First-principles data

| Compound | Symmetry | Method | Theoretical electronic band gap [eV] |
|---|---|---|---|
| K2PtI5 | P4/m | HSE06 | 0.5 |
| HgHfF6 | P-31c | HSE06 with spin-orbit coupling | 5.7 |